Computed values

[r2SCAN meta-GGA] N1 Si1 Ta3 [Cmcm]: calculated band gap with SOC = 0.00 eV
[r2SCAN meta-GGA] Li1 N2 Pt1 Sr2 [Pmmm]: enthalpy of formation = -0.7 eV per atom
[r2SCAN meta-GGA] Ag1 Mg5 Pd3 [P6₃/mcm]: enthalpy of formation = -0.5 eV per atom
[HSE06 hybrid DFT] N2 O11 Sr2 Ti6 [Cm]: calculated minimum direct energy gap = 3.57 eV, calculated band gap with SOC = 3.11 eV